Calculated properties

Calculations on a neutral Sn-on-Se antisite (next to 5 Pb and 1 Sn) in Pb3SnSe4 (P-1) (32-atom cell, from the pure elements) with r2SCAN+rVV10 (remark: doubtful: it includes the strain energy of another functional's geometry) yield a defect formation energy of 2.50 eV.
With r²SCAN, we obtain for the (110) face of HfPdCu (P4/mmm, #123) (7.1 Å film) an average nearest-neighbor distance of 2.674 angstrom, a separation of the film's two opposite outermost atomic planes of 4.765 angstrom and a min. internuclear distance of 2.630 angstrom.
Calculations on a neutral Sb vacancy (4-fold site) in La2Pd4AgSb3 (P-4m2) (30-atom cell, from the pure elements) with PET-MAD-S 1.6 (machine-learned potential) yield a defect formation energy of 2.50 eV.
Calculations on the (110) face of MnGa2O4 (manganese gallate) (C2/m, #12) (11.5 Å film) with r²SCAN (remark: not the ground state) yield a surface energy per unit area of 1.07 J/m2.
With PBEsol, we obtain for the (100) face of SrCaGe (P4/nmm, #129) (12.2 Å film) an IP of 2.88 eV.
Calculations on the (010) face of Mg3Ga2Al (Ibam, #72) (21.3 Å film) with r²SCAN (remark: doubtful) yield a WF of 3.56 eV.
Calculations on the (100) surface of HfRhPtIn (I-4m2) (4.2 Å film) with r²SCAN yield a surface energy per unit area of 1.63 J/m2.
Calculations on a neutral C antisite on the N site (next to 6 Zr) in Zr4NbCN4 (R-3m, #166) (30-atom cell, from the pure elements) with SevenNet-l3i5 (machine-learned potential) yield a defect formation energy of 1.59 eV.
Calculations on a neutral Rb vacancy defect in Rb2PdI2Br4 (I4/mmm, #139) (36-atom cell, from the pure elements) with r²SCAN yield a defect formation energy of 4.37 eV.
With MACE-MPA-0 (machine-learned potential), we obtain for Cd substituting for Zn in ZnSnSb2 (I-42d) (1 in 8) a ΔE_sub of 0.17 eV.
Calculations on the (110) face of alpha-zirconium monosilicide (Pnma, #62) (5.0 Å film) with HSE06 (remark: doubtful) yield a WF of 4.14 eV.
With SevenNet-l3i5 (machine-learned potential), we obtain for Mn2SeSO8 (Amm2, #38) a polycrystalline shear wave velocity of 2.769 km s⁻¹ and a Debye temperature from elastic constants of 387.5 K.